Simulation summary

| Compound | System | Method | Remark | Result |
|---|---|---|---|---|
| NH$_2$/NH-terminated β-Si$_3$N$_4$(0001) with 6.0 NH$_2$ nm⁻² and 6.0 NH nm⁻² | N atom (in C4H12NSi; bonded to 2 C and Si) of the adsorbed product of the step N-H* + SiH2(NEt2)2 → N-SiH2(NEt2)* + HNEt2, coverage 0.67 × 10¹⁴ cm⁻² | r²SCAN on r²SCAN+rVV10 geometries | the product may have lower forms | ground-state QTAIM charge of N -1.54 e; Bader atomic charge q(N) in the core-hole final state, hole charge counted -1.33 e; screening electrons gained by the adsorbate with the core hole (Bader count, which overstates charge transfer) 0.12 |
| clean GaN(10-10) surface | surface N atom (bonded to 3 Ga, and to Si of the adsorbate; 0.2 Å above the adsorbate-free surface's top heavy atom) beside reacted SiMe3Cl (split into C2H6ClSi (on Ga and N) and CH3 (on Ga)), coverage 1.01 × 10¹⁴ cm⁻² | r²SCAN on r²SCAN+rVV10 geometries | other products may be lower | ground-state QTAIM charge of N -1.89 e; Bader atomic charge q(N) in the core-hole final state, hole charge counted -1.51 e |